Simulation summary

Crystal	Symmetry	Case	Functional	Remark	Result	expt.
NaHSe (sodium hydrogen selenide)	P4mm, No. 99	-	RPA@r²SCAN	doubtful: it includes the strain energy of another functional's geometry	formation energy -0.65 eV/atom	NaHSe (phase not stated): formation enthalpy -27.8 kcal/mol, or -0.402 eV/atom (298 K)
As5P	-	2D sheet, +3% biaxial strain in its plane	MACE-MPA-0 (machine-learned potential)	-	energy relative to the unstrained cell 14.55 meV/atom; mean in-plane stress, positive in tension 1.700 N/m	-